Computed values

According to r²SCAN, La2Pd4Sn3 (Cmce) has a lanthanum 5d occupation number per atom of 2.1, a mean energy of the filled lanthanum 5d states measured from the Fermi level of -2.56 eV, a lanthanum 4f occupation number per atom of 0.2, a mean energy of the filled lanthanum 4f states measured from the Fermi level of -2.13 eV, a palladium 4d occupation number per atom of 9.3 and a mean energy of the filled palladium 4d states measured from the Fermi level of -3.37 eV. At the r²SCAN level, tetragonal CuNi3Sr2As4 (#115) shows an arsenic 4p occupation number per atom of 4.1 and a mean energy of the filled arsenic 4p states measured from the Fermi level of -3.66 eV. At the r²SCAN+U level, rhombohedral NiK2TeO6 (#146) shows a potassium 3p occupation number per atom of 5.9, a normalized first moment of the occupied K 3p projected density of states about the VBM of -11.47 eV, a nickel 3d occupation number per atom of 8.0, a normalized first moment of the occupied Ni 3d projected density of states about the VBM of -3.18 eV, a tellurium 5s occupation number per atom of 0.7 and a normalized first moment of the occupied Te 5s projected density of states about the VBM of -8.77 eV. According to r²SCAN, orthorhombic hafnium diphosphide (#62) has a hafnium 5d occupation number per atom of 3.1, a mean energy of the filled hafnium 5d states measured from the Fermi level of -4.19 eV, a phosphorus 3p occupation number per atom of 3.5 and a mean energy of the filled phosphorus 3p states measured from the Fermi level of -4.29 eV.